Q: What does PBEsol give for MoSSe (space group P-3m1) (remark: doubtful: it includes the strain energy of another functional's geometry)?
A: The relative energy E$_{rel}$ (reference: P3m1 ordering) is 2.684 meV/atom.

Task: estimate the r2SCAN+rVV10 result for WSSe (space group P-3m1) (P-3m1 order with 15% unlike pairs) (remark: doubtful: it includes the strain energy of another functional's geometry).
Answer: relative energy E$_{rel}$ (reference: P3m1 ordering) 2.072 meV/atom